- α-GeSe (Pnma), interstitial Au: r2SCAN+rVV10 (remark: this charge state isn't settled) r_min(Au–Ge), charge state q = +1 2.39 angstrom, r_min(Au–Se), charge state q = -1 2.49 angstrom